Calculated properties

Formula  Symmetry  Case  Theory  Remark  Magnetic moment [Bohr magnetons per atom]  experiment
CdCr2Se4  Fd-3m  on the lattice of CdCr2S4  DFT (PBEsol)  -  0.85  unstrained CdCr2Se4 (spinel, Fd-3m): saturation moment per atom = 0.771 μB (4 K)
rhombohedral Zn4CdYSm2  R-3m, No. 166  -  DFT (PBE)  -  1.50  -
NiAs-type manganese mononitride  -  -  DFT (PBE)  not the ground state  1.07  -
ScRuFe2O6  R3  -  DFT (r2SCAN)  -  0.10  -
rhombohedral AlTiI6  R3, No. 146  on the lattice of TiCrI6  B3LYP  -  0.12  -
hexagonal manganese diboride (MnB2)  P6/mmm, No. 191  +2.25% shear strain between [11-20] and [0001]  DFT (PBE)  not the ground state  0.60  unstrained MnB2 (AlB2 type, P6/mmm): saturation moment per atom = 0.0633 μB
trigonal nickel chloride (NiCl2)  P-3m1, No. 164  -  vdW-DF-cx  -  0.67  -
monoclinic Mn2YO4  C2/c, No. 15  +2% biaxial strain in the (001) plane  PW91  not the ground state  1.29  -
tetragonal Mn2ScNaO4  P4/nmm, No. 129  -  DFT (r2SCAN)  -  0.00  -
Fe2Co2PtNi  P4mm  +3.6% biaxial strain in the (001) plane, other dimensions held  DFT (PBE)  -  1.69  -
rhombohedral lanthanum ferrite (LaFeO3)  R-3c, No. 167  -  DFT (PBE)  -  0.58  LaFeO3 (orthorhombic perovskite, Pnma): saturation moment per atom = 0.0088 μB (single crystal, in a saturating field, weak ferromagnetic moment of canted antiferromagnet, bulk)
monoclinic Mn2CdMgO4  Pm, No. 6  -  DFT (PBE)  -  1.24  -
orthorhombic Ni2FePt  Pmmm, No. 47  -  revPBE  not the ground state  0.00  -
rhombohedral Ni3Co  R-3m, No. 166  -  DFT (r2SCAN)  -  0.99  Co0.25Ni0.75 (alloy, Fm-3m): saturation moment per atom = 0.89 μB
Mn4O3S3  R32  +1.5% biaxial strain in the (0001) plane  DFT (PBE)  -  0.00  -
Heusler AlMn2V  Fm-3m, No. 225  -  DFT (LDA)  doubtful  0.49  saturation moment per atom = 0.5 μB (L2_1 Heusler)
monoclinic FeCa2SbO6  P2_1/m, No. 11  +4.5% biaxial strain in the (100) plane  DFT (PBE)  not the ground state  0.49  -
hexagonal ordered FeSe0.5Te0.5  P-6m2, No. 187  -  DFT (PBE)  doubtful  1.21  -
hexagonal Ga6Mn6Mg  P6/mmm, No. 191  -  DFT (PBEsol)  doubtful  0.73  -
hexagonal NbVS4  P-6m2, No. 187  -  DFT (LDA)  -  0.06  -
tetragonal MnCo2Fe3  P4/mmm, No. 123  -  optB88-vdW  -  1.96  -
orthorhombic NiCoMn2  Pmmm, No. 47  -  DFT (PBE)  -  0.01  -
cubic LiCNi3  Pm-3m, No. 221  -  AM05  -  0.00  -
monoclinic MnCuO2  C2/m, No. 12  -  WC  not the ground state  0.99  -
monoclinic VHfO4  Cm, No. 8  -  PW91  -  0.17  -
Ir  Im-3m  -  DFT (PBE)  doubtful  0.55  -
orthorhombic iron monoboride (FeB)  Pnma, No. 62  +0.5% uniaxial strain along [001]  DFT (PBEsol)  -  0.55  unstrained FeB (Pnma): saturation moment per atom = 0.56 μB (extrapolated to 0 K)
tetragonal Zn2FeW  P4/mmm, No. 123  -  WC  -  0.65  -
tetragonal CoMn  P4/mmm, No. 123  -  DFT (r2SCAN)  -  1.31  -
monoclinic CoK3Ge2O7  C2/c, No. 15  -  DFT (r2SCAN)  -  0.31  -
tetragonal Co6PtMn  P4/mmm, No. 123  -  DFT (PBEsol)  not the ground state; doubtful  1.46  -
cubic iron selenide (FeSe)  F-43m, No. 216  -  DFT (LDA)  not the ground state  0.14  -